Simulation summary

Task: estimate the DFT-LDA result for an atomically thin sheet of TiSnS3Se (remark: doubtful).
Answer: work function φ 6.13 eV

Q: What does HSE06@PBE give for an atomically thin sheet of GeSe (ε = +2.4% along the shortest lattice translation, zero transverse strain)?
A: The calculated E_gap is 1.35 eV.

Q: What does DFT (PBEsol) give for Cd4SSeTe2 (P3m1) (under uniaxial strain of +1% in the [0001] direction)?
A: The mean atomic volume is 30.3 Å³/atom.

Q: What does PBE+D3(BJ) give for Ga4Se3S (R3m)?
A: The mass density is 4.806 g/cm^3, the mean NN distance is 2.436 Å, the cell parameter a is 3.728 Å, the lattice parameter c is 47.18 Å and the ⟨d_NN⟩ (Ga site, 4-fold coordination) is 2.444 Å.

When LiMnPO4 (olivine, Pnma) is measured, the ordered moment is 5.2 μB (for Mn, neutron diffraction).
Q: What does DFT (PBE) give for LiMnPO4 (Fdd2) (remark: not the ground state)?
A: The maximum local spin moment is 4.500 Bohr magnetons and the ΔE relative to Pnma is 41.28 meV atom⁻¹.

Task: estimate the Stillinger-Weber (force field) result for CdHgTe2 (Pmn21).
Answer: mean atomic volume 33.8 Å³/atom

Task: estimate the DFT (PBEsol) result for TiVO4 (Pnc2).
Answer: mean atomic volume 9.9 Å³/atom

Experimentally, C (diamond, Fd-3m) has a Poisson's ratio of 0.07 (indenter), a Knoop hardness of 7000 kgf/mm², or 68.65 GPa (298 K), a longitudinal speed of sound of 18.2 km/s (natural diamond) and a transverse speed of sound of 12.3 km/s (derived from measured elastic constants).
Q: What does r2SCAN meta-GGA give for 4H diamond (C)?
A: The C33 is 1296 GPa, the C44 is 503.8 GPa, the Poisson's ratio ν_H in the Hill approximation is 0.066, the empirically predicted hardness H_V is 83.26 GPa, the longitudinal wave speed c_L in a polycrystal is 18.35 km/s and the isotropic aggregate V_S is 12.51 km/s.

Experimentally, CdTe (phase not stated) has a Debye temperature of 158 K (bulk value).
Q: What does DFT (PBEsol) give for wurtzite CdTe (relaxed from Cmc2_1)?
A: The θ_D from the mean sound velocity is 158.8 K.

Task: estimate the DFT (PBEsol) result for Hf2ZrTiO8 (C2/m) (-2.25% isotropic strain within the (001) plane).
Answer: calculated E_g (direct) 2.523 eV

Q: What does PET-OMat-S (machine-learned potential) give for Mg3Zn2Cd3Te8 (Pm)?
A: The bulk modulus K is 36 GPa.

Task: estimate the DFT (PBEsol) result for VPO5 (C2/m) (remark: doubtful).
Answer: ΔE relative to C2/c -33.84 meV atom⁻¹

Q: What does PBEsol+D3(BJ) give for PbSiAs2 (R3m) (remark: doubtful: it includes the strain energy of another functional's geometry)?
A: The heat of formation is 0.32 eV/atom.

Q: What does DFT (PBE) give for NiCuSi2 (Pmn21) (remark: doubtful: it includes the strain energy of another functional's geometry)?
A: The heat of formation is -0.15 eV/atom.

Q: What does PET-OMat-S+D3(BJ) (machine-learned potential) give for Cu2SeSO8 (Amm2) (ε_biax = -3% in the (001) plane, all other strains zero)?
A: The energy difference ΔE with respect to the unstrained lattice is 11.93 meV atom⁻¹ and the ⟨σ_∥⟩ (tension positive) is -6.086 GPa.

Task: estimate the EAM (force field) result for CoPtNi6 (P4/mmm).
Answer: lowest ω_opt(Γ) (< 0 if imaginary) 114.7 cm⁻¹

Q: What does rigid-ion Morse (force field) give for MgZr2O5 (Cmcm) (at 5 gigapascals)?
A: The mean atomic volume is 13.4 Å³/atom.

Q: What does DFT (PBE) give for SnSiO4 (P2) (under uniaxial strain of -0.75% in the [010] direction)?
A: The m_e* is 0.51 m₀.

Task: estimate the PET-OMAD-S (machine-learned potential) result for GeSiS2Se2 (P1) (ordered P1 structure with 67% unlike-atom pairs).
Answer: energy per atom referenced to the C2-ordered phase with 67% unlike pairs -0.034 meV atom⁻¹

Task: estimate the DFT (PBEsol) result for an atomically thin sheet of TaSe2.
Answer: density of states within about 0.2 eV of the Fermi energy 0.605 states/eV per atom and average in-plane Young's modulus of the sheet 80.74 N/m

Task: estimate the LAK result for Sn4C3Ge (P63mc) (remark: doubtful: it includes the strain energy of another functional's geometry).
Answer: heat of formation 0.80 eV/atom

Task: estimate the TPSS result for Ga2Al2Sb3P (P3m1) (-3% biaxial strain in the (0001) plane).
Answer: calculated E_g (direct) 0.355 eV

Q: What does PET-OMat-S (machine-learned potential) give for ZrVC2 (C2/m) (under uniaxial strain of +0.8% in the [100] direction)?
A: The energy difference ΔE with respect to the unstrained lattice is 0.745 meV atom⁻¹ and the uniaxial stress (tension positive) is 2.717 GPa.

Q: What does PET-OMat-S (machine-learned potential) give for CuTaS3 (Amm2) (remark: without LO-TO splitting)?
A: The highest phonon wavenumber at q = 0 (without LO–TO splitting) is 386 cm⁻¹.